First-principles data

Q: What does HSE give for a titanium-on-aluminum substitution next to an oxygen-on-nitrogen substitution in aluminium nitride (AlN) (charge -1, spin 3/2, about C1 symmetry, nucleus: Al with 4 N at 1.81 to 1.90 Å, 3.2 Å from the atom with the most spin) (remark: the isotropic part lacks core polarization)?
A: The ²⁷Al isotropic hyperfine coupling constant is 12.4 MHz and the axial part b of the aluminum-27 hyperfine interaction (A∥ = A_iso + 2b) is 0.78 MHz.

Q: What does HSE give for a carbon-on-oxygen substitution next to an aluminum-on-zirconium substitution in m-zirconium(IV) oxide (charge 0, spin 1/2, on the O site with 3 Zr at a mean 2.09 Å, about C1 symmetry, nucleus: Al with 3 O at 1.78 to 1.89 Å and 1 C at 1.95 Å, part of the defect, 1.95 Å from the atom with the most spin) (remark: this charge is never the stable one; the isotropic part lacks core polarization)?
A: The ²⁷Al isotropic hyperfine coupling constant is -33.6 MHz and the axial part b of the aluminum-27 hyperfine interaction (A∥ = A_iso + 2b) is 1.88 MHz.

Q: What does r²SCAN on HSE06 geometries give for interstitial copper next to a gallium-on-aluminum substitution in α-aluminum(III) oxide (charge +2, spin 1/2, about C1 symmetry, nucleus: Al with 6 O at 1.81 to 2.00 Å and 1 Cu at 2.24 Å, 2.24 Å from the atom with the most spin) (remark: the isotropic part lacks core polarization)?
A: The ²⁷Al isotropic hyperfine coupling constant is -5.82 MHz and the axial part b of the aluminum-27 hyperfine interaction (A∥ = A_iso + 2b) is 0.83 MHz.